According to r2SCAN meta-GGA, an In atom (bonded to 5 O at 2.05 to 2.17 Å) in amorphous ternary oxide containing indium and zinc in a mole ratio of 1 to 1 (defect-free, quenched sample 2) (remark: such values missed their lab check, which had only other elements; a learned potential made the glass) has a QCC C_Q for In-115 of 176 MHz and a η_Q of 0.16.
According to transition-state theory on optB88-vdW//r²SCAN+rVV10 (no better than guessing on published processes), the initial uptake of bis(ethylcyclopentadienyl)ruthenium after the inhibitor acetic acid (100 Pa; a full layer wherever it stays) on TiN(111), with a full layer of O in the places of the next N, and H on one O in three versus methylated amorphous SiO2 (a model of SiOCH), with 2.8 Si-CH3 and 1.4 OH per nm² (precursor at 10 Pa) (remark: r2SCAN+rVV10 missed its lab check on sticking probabilities; first steps on ideal surfaces, not a film's selectivity; one patch of a glass that a learned potential made; the slab may have a lower form; this approach missed its lab check on selectivity; uptake on oxidised TiN is rough) has a lg of the uptake rate on surface-oxidised TiN relative to that on SiOCH, at 250 °C of 9.1 and a lg of the uptake rate on surface-oxidised TiN relative to that on SiOCH, at 350 °C of 6.8.
According to PBEsol (partly with r²SCAN force constants) + T-matrix and Boltzmann transport, Ge on Be's site in wurtzite BeO (P63mc) (charge +2, no free-carrier scattering, 1e20 defects/cm³) (remark: the same calculation in r2SCAN missed its lab check on dopants that give free carriers; the defect's scattering is probably a little low) has an average inverse phonon lifetime due to defects at 3 THz of 6.8 ns⁻¹, an average inverse phonon lifetime due to defects at 4 THz of 56 ns⁻¹, an average inverse phonon lifetime due to defects at 6 THz of 300 ns⁻¹, an average inverse phonon lifetime due to defects at 8 THz of 92 ns⁻¹, an average inverse phonon lifetime due to defects at 12 THz of 91 ns⁻¹ and an average inverse phonon lifetime due to defects at 16 THz of 160 ns⁻¹.
According to optB88-vdW on rev-vdW-DF2 geometries, an ordered monolayer of the carboxylic acid C19H38O2 (R-COOH → RCOO* + ½ H2, R = octadecyl) on unmodified tantalum (110) (3.72 molecules per nm², 2 per cell) (remark: not checked against measurements; a carboxylate has bent over, and binds through its carbon too) has a ΔE_rxn per molecule (vs uncoated surface + gas, negative if favourable) of -4.91 eV.